Calculated properties

Q: What does r2SCAN meta-GGA give for vanadium in place of silicon close to where SiO2 meets the polar surfaces of the 4H polytype of SiC (SiO2 on carbon-face (000-1) 4H-SiC, site in the SiC 1.3 Å away from interface 2, with 4 nearest-neighbour C) (remark: one site in one model; includes a wider rearrangement of the stack; not converged with the cell's size)?
A: The effective electron correlation energy, U_eff, of the defect in charge state -1 is 0.66 eV and the effective electron correlation energy, U_eff, of the defect in charge state -2 is 0.48 eV.

Task: estimate the HSE06 hybrid DFT result for a vacancy on the Ga site near the interface of Si3N4 on both polar surfaces of Al0.25Ga0.75N (interface 1, metal-polar (0001) surface of Al0.25Ga0.75N adjoining Si3N4: site 3.2 Å within Al0.25Ga0.75N, bonded to 4 N) (remark: one site in one model; the defect moves or rebonds away from this site; includes a wider rearrangement of the stack; this method missed its lab check).
Answer: effective electron correlation energy, U_eff, of the defect in charge state +3 0.98 eV

Task: estimate the TASK result for a P vacancy near the interface of Al2O3 on In-terminated InP(001) (1.9 Å into the InP from interface 2, the lower cation-terminated (001) face of InP against Al2O3, at a site bonded to 4 In) (remark: one site in one model; includes a wider rearrangement of the stack; the same calculation in HSE06 missed its lab check).
Answer: effective electron correlation energy, U_eff, of the defect in charge state -1 -0.42 eV

Task: estimate the TASK result for near-interface O interstitial in the m-HfO2(001)/a-SiO2 stack (6.3 Å into the monoclinic HfO2 from interface 1, bonded to 3 Hf + 1 O at charge +2, bonded to 3 Hf at charge -2) (remark: one site in one model; the defect moves or rebonds away from this site; its depth differs with its charge; the same calculation in HSE06 missed its lab check).
Answer: effective electron correlation energy, U_eff, of the defect in charge state -1 -0.53 eV

Q: What does HISS give for interstitial-type O defect near the boundary of non-crystalline HfO2 on non-crystalline Al2O3 (at a depth of 0.3 Å in amorphous Al2O3 from interface 2, first shell of 2 Al + 1 Hf for defect charge 0 and 2 Al + 1 Hf for -2) (remark: one site in one model; includes a wider rearrangement of the stack; the defect moves or rebonds away from this site; not converged with the cell's size; the same calculation in HSE06 missed its lab check)?
A: The effective electron correlation energy, U_eff, of the defect in charge state -1 is -1.47 eV.

Q: What does HSE06 hybrid DFT give for As-on-Al substitution close to the Al2O3/In0.5Ga0.5As(001) interface, In0.5Ga0.5As cation-terminated (2.1 Å into the amorphous Al2O3 from interface 1, the upper cation-terminated (001) face of In0.5Ga0.5As against Al2O3, at a site bonded to 6 O) (remark: one site in one model; includes a wider rearrangement of the stack; not converged with the cell's size; this method missed its lab check)?
A: The effective electron correlation energy, U_eff, of the defect in charge state +1 is -1.66 eV.